hybrid DFT (HSE06) predicts that a boron-on-carbon substitution (B_C) (next to 3 Nb and 3 Ta) in C4 Nb2 Ta1 V1 (R-3m) (1 in every 16 substituted) has a density of states within about 0.4 eV of the Fermi level of 0.294 states/eV per atom. HSE12s predicts that Al1 C1 Ta2 (Cmcm) has a density of states within about 0.4 eV of the Fermi level of 0.287 states/eV per atom.